## zinc-blende gallium monophosphide [F-43m, cubic], H_i–S_P pair, charge 0, C3v symmetry, further mode above the host's phonon bands: the 2nd highest of 2, largest on a P with 4 Ga and 1 H as neighbours
DFT-r2SCAN results
wave number within the harmonic approximation: 412 cm⁻¹

## Ta_1 on Re(0001)
DFT-PBEsol results
remark: the same calculation in r2SCAN+rVV10 missed its lab check on metal adatoms
adsorption energy relative to the free atom (negative = bound): -7.852 eV

## Pt adatom at a close-packed Ir(100) step
transition-state theory on PBEsol with r2SCAN+rVV10's prefactor results
remark: the same calculation in r2SCAN+rVV10 missed its lab check on barriers
hop frequency per pathway on the terrace at 25 °C: 2e-06 s⁻¹
hop frequency per pathway on the terrace at 100 °C: 0.0084 s⁻¹
hop frequency per pathway on the terrace at 250 °C: 110 s⁻¹
hop frequency per pathway on the terrace at 400 °C: 21000 s⁻¹

## zinc-blende Ge0.5Si0.5 [F-43m, cubic], C_i, ordered model, charge +1, 1 unpaired electron, no free-carrier scattering, 1e20 defects/cm³
r2SCAN + T-matrix and Boltzmann transport results
remark: this method missed its lab check on dopants that give free carriers; leaves out scattering by the defect's spin or reorientation; the real, disordered material conducts heat much less well
average phonon-defect scattering rate at 0.5 THz due to force-constant changes only: 0.032 ns⁻¹
average phonon-defect scattering rate at 1 THz due to force-constant changes only: 0.64 ns⁻¹
average phonon-defect scattering rate at 1.5 THz due to force-constant changes only: 6.1 ns⁻¹
average phonon-defect scattering rate at 2 THz due to force-constant changes only: 80 ns⁻¹
average phonon-defect scattering rate at 3 THz due to force-constant changes only: 66 ns⁻¹
average phonon-defect scattering rate at 4 THz due to force-constant changes only: 56 ns⁻¹

## H-covered AlN(000-1), reaction GaCl(g) + H* → GaHCl* (insertion in a surface bond) at a surface N atom, H on three top atoms in four, 1.00 nm² cell
HSE06-D3(BJ)//r2SCAN+rVV10 results
remark: not checked against measurements
E(pre-reaction complex) − E(surface) − E(gas-phase reactant): -1.60 eV
product energy relative to the isolated reactants: -1.05 eV

## ferroelectric LiNbO3 [R3c], vanadium (V, which isn't a vacancy) on Nb's site
r2SCAN with HSE06 band edges results
remark: a charge may not be stable; this method missed its lab check on levels
ZPL for capture of a valence-band hole (initial charge state -1): 3.54 eV
lattice relaxation energy for hole capture by the -1 charge state: 1.10 eV
mean phonon energy of the q → q + 1 hole-capture transition with q = -1: 74 meV
lower bound on the electron–phonon coupling strength (Huang–Rhys S) for hole capture at defect charge -1: 14.7
classical barrier for nonradiative hole capture in charge state -1: 1.37 eV
luminescence band width at 300 K for capture of a hole by the defect with charge -1: 0.71 eV

## amorphous In-Zn-O with In:Zn = 2:1, O atom (bonded to 3 In and 1 Zn at 1.97 to 2.28 Å), defect-free, quenched sample 8
LAK on r2SCAN geometries results
remark: such values missed their lab check; a learned potential made the glass
electric quadrupole coupling constant C_Q of the O-17 nucleus: -1.98 MHz

## wolfram (W) [Im-3m, cubic], ordered alloy with yttrium at a site fraction x = 1/16 on the tungsten sublattice, neutral W15Y cell of symmetry Pm-3m
DFT-r2SCAN results
remark: good to about 1 Å³
(V_alloy − V_host) per Y atom: 6.6 Å3

## bare InP(110), surface P atom (bonded to 3 In, and to O of the adsorbate; 0.1 Å below the adsorbate-free surface's top heavy atom) beside reacted N2O (split into N2 (with no bond to the surface) and O (on P)), coverage 0.68 per nm²
r2SCAN ΔSCF on r2SCAN+rVV10 geometries results
remark: its lab check passed, but had no case like this; other products may be lower
P 2p3/2 BE (vs. E_vac of the adsorbate-free surface, one-point calibration to experiment): 134.64 eV
P 2p3/2 BE shift from the substrate signal: 1.32 eV
P 2p3/2 CLS in the initial-state approximation, relative to the substrate peak: 0.89 eV
core-hole screening contribution to the P 2p3/2 BE shift relative to the substrate signal: 0.43 eV

## adsorbed Al5 cluster on the basal plane of monolayer 1T-SnS2, unreacted with the surface
rev-vdW-DF2 results
remark: the same calculation in r2SCAN+rVV10 missed its lab check; a larger cell may hold a lower, longer shape; rests on an intact structure that is metastable against reacting with the surface
E_upright/heaped − E_flat: -0.24 eV

## O-covered Pt(111) (0.25 ML, fcc sites, 2×2), C atom (in C8H10O2Ru; bonded to 3 C and Ru; one of 2 alike) of the adsorbed product of the step Ru(dmbd)(CO)3 → Ru(dmbd)(CO)2* + CO* (dmbd = 2,3-dimethylbutadiene), coverage 0.94 per nm²
PBEsol ΔSCF on r2SCAN+rVV10 geometries results
remark: its lab check passed, but had no case like this; the program warned about the relaxation's electronic state; the product may have lower forms
C 1s core-level binding energy relative to EF (calibrated against one experimental peak): 284.81 eV

## aqueous exchange reaction with reactants CH3COOH + Ti(OH)3(OTi(OH)3) and products Ti(OH)3(OC(O)(CH3)) + Ti(OH)4, undissociated molecules at 1 mol/L in pure water, no explicit solvent
ωB97M-V/C-PCM//B3LYP-D4 results
remark: checked against only a few measurements
reaction free energy at 25 °C: 21.5 kJ/mol